First-principles data

Fe1 Pd1 Si4 (R-3m, rhombohedral), (11-20) slab, 5.6 Å film / DFT (PBEsol) / average nearest-neighbour interatomic distance: 2.298 Å / film thickness t from the outermost nuclear positions: 3.896 Å / shortest interatomic distance: 2.261 Å
I1 P1 Ti1 (P3m1, trigonal), freestanding sheet, 4 layers / PBE+D3(BJ) / cleaving energy: 0.71 J/m²
Cu2 Pt1 (P21/m, monoclinic), (010) slab, 4.0 Å film / DFT (PBEsol) / surface energy: 2.11 J/m²
Ir, neutral carbon interstitial (C_i), 27-atom cell, from the pure elements / LAK (remark: doubtful: it includes the strain energy of another functional's geometry) / defect formation energy: 3.58 eV
In1 Pd3 (Pm-3m, cubic) / DFT-LDA / a: 3.937 Å / density: 11.81 g/cm3 / average nearest-neighbour interatomic distance: 2.784 Å / mean interatomic distance between indium and its 12 nearest neighbouring atoms: 2.784 Å
ordered Hf0.25Zr0.75Se2 (P-3m1, trigonal), freestanding sheet, 1 layer / PBE+D3(BJ) / cleaving energy: 0.44 J/m²
C38-type MnAlGe, (001) slab, 5.8 Å film / DFT (PBE) (remark: doubtful: it includes the strain energy of another functional's geometry) / surface energy: 1.18 J/m²
Li2AgF5 (Cmcm) / HSEsol / computed bandgap energy: 2.16 eV